First-principles data

Formula  Space group  System  Theory  Remark  Result
hexagonal Mg₂CoAl₃  P6₃/mmc  -  PET-OMat-S (machine-learned potential)  without LO-TO splitting  highest Γ-point phonon frequency 464 1/cm
rhombohedral NaInO₂  R3̄m  -  DFT (PBEsol)  -  min. optical phonon freq. at Γ (imag. as negative) 145.6 1/cm; mean electronic dielectric constant ε∞ 3.960; direction-averaged n(0) 1.990; birefringence Δn (ne − no) -0.242
tetragonal CuAl₅  I4/mcm  -  HSE06 hybrid DFT  -  V/N 16.4 Å^3/atom
tetragonal ScZr₃Al₂  P4̄m2  -  HSE06 hybrid DFT  doubtful: it includes the strain energy of another functional's geometry  E_f -0.26 eV atom⁻¹
tetragonal PdNiIn  P4/nmm  lattice parameters set to PdNiGe values  HSE06 hybrid DFT  without LO-TO splitting  highest Γ-point phonon frequency 303 1/cm
orthorhombic Ca₂Pt₅AuAl₄  Cmmm  -  DFT (PBEsol)  -  V/N 17.7 Å^3/atom
Ni2AuAg  Fm-3m  -  AM05  -  magnetization M 0.11 Bohr magnetons per atom
orthorhombic HgZn₅Se₆  C222  -  DFT-LDA  doubtful: it includes the strain energy of another functional's geometry  E_f -0.57 eV atom⁻¹